DFT-PBE gives BInNP (P3m1, No. 156) (remark: doubtful) a shear modulus (Hill average) of 72.90 GPa, a Young's modulus (Hill average) of 183.1 GPa, an elastic constant C11 of 231.9 GPa, an elastic constant C12 of 65.25 GPa, an elastic constant C13 of 49.32 GPa and an elastic constant C33 of 347.7 GPa.